Simulation summary

* uncovered Ru(0001) compared with a SiOCH surrogate, methylated amorphous SiO2 carrying 2.8 Si-bound CH3 and 1.4 OH per nm², initial uptake of tricarbonyl(trimethylenemethane)ruthenium after the inhibitor butylamine (100 Pa; a layer with a one-molecule gap in each cell wherever it stays), P_prec = 10 Pa: transition-state theory on rev-vdW-DF2//r²SCAN+rVV10 (no better than guessing on published processes) (remark: this method missed its lab check on sticking probabilities; first steps on ideal surfaces, not a film's selectivity; one patch of a glass that a learned potential made; the slab may have a lower form; this approach missed its lab check on selectivity; uptake on Ru(0001) may be too high; uptake on SiOCH may be too low) log10 of the uptake rate on Ru(0001) over that on SiOCH (150 °C) 11.3